Simulation summary

compound	space group	method	result
Fe-Ru-Ir compound FeRuIr₂	I4/mmm, tetragonal	r²SCAN	mean Bader basin volume V_Bader of Fe 9.3 Å^3; mean Bader basin volume V_Bader of Ru 13.4 Å^3; mean Bader basin volume V_Bader of Ir 15.8 Å^3
magnesium nickel hydride (MgNi₂H₃)	Cmce, orthorhombic	r²SCAN	mean Bader basin volume V_Bader of Mg 5.5 Å^3; mean Bader basin volume V_Bader of Ni 12.9 Å^3; mean Bader basin volume V_Bader of H 4.7 Å^3
Pd-Cu-Ag-Au compound Pd₂CuAgAu₄	P4/mmm, tetragonal	r²SCAN	mean Bader basin volume V_Bader of Pd 15.5 Å^3; mean Bader basin volume V_Bader of Cu 11.3 Å^3; mean Bader basin volume V_Bader of Ag 15.0 Å^3; mean Bader basin volume V_Bader of Au 17.9 Å^3
Ba₇At₂Cl₁₂	P6̄, hexagonal	r²SCAN+rVV10	mean Bader basin volume V_Bader of Ba 26.3 Å^3; mean Bader basin volume V_Bader of At 54.2 Å^3; mean Bader basin volume V_Bader of Cl 30.2 Å^3